IrRh5Si4 in C2/m by MACE-MPA-0 (machine-learned potential) → transverse speed of sound in a polycrystal 3.072 km/s, elastic Debye temperature 422.9 K
Be2Zn2STe3 in Pmm2 by HISS → transverse speed of sound in a polycrystal 2.675 km/s, elastic Debye temperature 311.2 K